Computed values

Compound & Space group & System & Method & Result \\
\hline
Bi2MgSe4 & R-3m, rhombohedral & N_{Se} defect, 6c site (0, 0, 0.13) & HSE & transition level above valence band (0/-1) 0.00 eV; transition level below conduction band (0/-1) 1.20 eV \\
Ba4AgAuO6 & Cmcm, orthorhombic & Vac_{Au} defect & r2SCAN with HSE06 band edges & transition level above valence band (-1/-2) 1.50 eV; transition level below conduction band (-1/-2) 1.56 eV; transition level above valence band (-2/-3) 1.64 eV; transition level below conduction band (-2/-3) 1.43 eV \\
Mg2Si & Fm-3m & Li on Mg's site & r2SCAN with HSE06 band edges & transition level above valence band (0/-1) 0.03 eV; transition level below conduction band (0/-1) 0.54 eV \\
BaY2O4 & Pnma, orthorhombic & Mg_{Y} defect, 4c site (0.07, 0.25, 0.39) & HSE & transition level above valence band (+1/-1) 1.05 eV; transition level below conduction band (+1/-1) 3.80 eV \\